r²SCAN gives a (103)-oriented chalcopyrite magnesium silicon phosphide surface a surface energy σ of 1.03 J m-2.

r²SCAN gives a (02-21)-oriented rhombohedral TiTaRe$_{2}$ surface in R-3m a surface energy σ of 3.52 J m-2.

r²SCAN predicts that the (102) surface of TiWIr2Pt2Zn2 in P-4m2 has a surface energy σ of 2.24 J m-2.

r²SCAN gives the (111) surface of Ta10Ga5GeC2 in Amm2 a surface energy σ of 2.50 J m-2.

r²SCAN gives the (001) surface of Zn2P2S in I-4m2 a surface energy σ of 0.68 J m-2.

r²SCAN predicts that a (10-14)-oriented rhombohedral Hf$_{3}$B$_{2}$C$_{2}$ surface in R-3m has a surface energy σ of 2.67 J m-2.

r²SCAN gives a (110)-oriented tetragonal AgZn$_{2}$AlTe$_{4}$ surface in I-42m a surface energy σ of 0.32 J m-2.

r²SCAN gives a (210)-oriented orthorhombic GdAgTi$_{2}$O$_{6}$ surface in Pmc2$_{1}$ a surface energy σ of 1.16 J m-2.

r²SCAN predicts that a (10-1)-oriented monoclinic RbLu$_{7}$Ga$_{6}$Si$_{2}$O$_{24}$ surface in C2 has a surface energy σ of 1.12 J m-2.

r²SCAN predicts that the (111) surface of ZnPd3Se4 in P-43n has a surface energy σ of 0.76 J m-2.

r²SCAN gives the (11-1) surface of AuPO4 in C2/c a surface energy σ of 0.65 J m-2.

r²SCAN predicts that a (0001)-oriented rhombohedral KErO$_{2}$ surface in R-3m has a surface energy σ of 0.81 J m-2.

r²SCAN predicts that the (0001) surface of Nb2In7N in P-3m1 has a surface energy σ of 0.30 J m-2.

r²SCAN predicts that a (211)-oriented tetragonal InAl$_{4}$P$_{5}$ surface in I-4 has a surface energy σ of 1.19 J m-2.

r²SCAN predicts that a (001)-oriented orthorhombic TlCuO surface in Pnma has a surface energy σ of 0.23 J m-2.

r²SCAN predicts that a (112)-oriented low-temperature monoclinic barium bismuthate surface in P2$_{1}$/c has a surface energy σ of 0.68 J m-2.

r²SCAN gives a (0001)-oriented trigonal Sc$_{6}$Sb$_{2}$TeI$_{6}$ surface in P-3m1 a surface energy σ of 0.03 J m-2.

r²SCAN predicts that a (201)-oriented orthorhombic Ho$_{4}$CSe$_{3}$ surface in Cmmm has a surface energy σ of 0.68 J m-2.

r²SCAN gives a (30-31)-oriented hexagonal BaPd$_{5}$ surface in P6/mmm a surface energy σ of 1.25 J m-2.

GGA-PBEsol predicts that a (10-10)-oriented hexagonal CaCuZn$_{4}$ surface in P-6m2 has a surface energy σ of 1.08 J m-2.

r²SCAN gives a (11-26)-oriented rhombohedral HfGeI$_{6}$ surface in R3 a surface energy σ of 0.09 J m-2.

r²SCAN predicts that a (011)-oriented orthorhombic Ti$_{5}$Pb$_{3}$ surface in Cmcm has a surface energy σ of 1.12 J m-2.

r2SCAN+rVV10 predicts that a (10-17)-oriented rhombohedral Y$_{2}$AsTe surface in R-3m has a surface energy σ of 0.96 J m-2.

r2SCAN+rVV10 predicts that a (001)-oriented triclinic Li$_{2}$Cd$_{3}$GeTe$_{3}$Se$_{2}$S surface in P1 has a surface energy σ of 0.39 J m-2.

r²SCAN predicts that a (10-14)-oriented rhombohedral CaNiAl$_{4}$Ge$_{2}$ surface in R-3m (spin polarisation off) has a surface energy σ of 0.98 J m-2.

r²SCAN gives a (120)-oriented orthorhombic HfWRe$_{2}$N$_{6}$ surface in Amm2 a surface energy σ of 2.52 J m-2.

r2SCAN+rVV10 gives the (0001) surface of SbSiSe3 in R-3 a surface energy σ of 0.14 J m-2.

r²SCAN gives a (001)-oriented β-tantalum surface in P4$_{2}$/mnm a surface energy σ of 2.76 J m-2. In experiments on Ta (Im-3m), the mean surface energy is 2.5 J/m² (solid-vapor, at the melting point).

r2SCAN+rVV10 gives the (0001) surface of ZnAs2Br2 in R-3m a surface energy σ of 0.12 J m-2.

r²SCAN predicts that the (011) surface of Pb3O2(SO4) in P21/m has a surface energy σ of 0.33 J m-2.

r²SCAN gives the (100) surface of Sc3AlB in Pm-3m a surface energy σ of 1.20 J m-2.

GGA-PBEsol predicts that the (10-17) surface of Nb2RhC in R-3m has a surface energy σ of 2.25 J m-2.